compound	space group	system	method	remark	result
Cu	Fm-3m	Re on Cu's site at the top of the slip by 1/2[1-10] on (110)	PBEsol on r2SCAN geometries	not checked against measurements	segregation energy at the site closest to the fault plane (negative = bound) 0.259 eV; minimum segregation energy among sites near the fault, negative if attractive -0.018 eV
unsupported (001) nanosheet comprising 2 cationic layers of orthorhombic Pca21-ZrO<sub>2</sub>	-	polar direction c, 27 Å² surface cell with 1 H⁺ attached to the negative face and 1 OH⁻ to the positive face	PBEsol on r2SCAN+rVV10 geometries	not checked against measurements; it may have no barrier to the lower form; only metastable	γ<sub>surf</sub> (mean of both faces, relative to the crystal and free H2O at 0 K) 1.04 J/m2; total energy referenced to the bulk monoclinic (P21/c) crystal and isolated H<sub>2</sub>O molecules at T = 0 K 919.0 meV per cation
Ru(0001) bearing 6.0 terrace Cl per nm²	-	etch step *RuOCl + *Cl → RuOCl2(g) (the Ru is an adatom, and takes Cl from the terrace), in-plane supercell area: 1.01 nm2	RPBE//r2SCAN+rVV10	not checked against measurements; its electronic state is in doubt; the open-shell product is less sure	net reaction energy after product desorption 2.14 eV; desorption energy (E<sub>des</sub>) of the gas-phase product 2.18 eV
fluorinated β-Ga2O3(010), with 11.6 F per nm²	-	reaction Ga* + 3 F* + 3 Zn(C2H5)2(g) → Ga vacancy + Ga(C2H5)3(g) + 3 ZnF(C2H5)(g) at a top Ga atom (originally bonded to 3 F and 2 O), 1.37 nm² cell	rev-vdW-DF2//r2SCAN+rVV10	r2SCAN+rVV10 missed its lab check on which materials etch; the surface is metastable, as it has a lower form	total reaction energy per atom removed 3.17 eV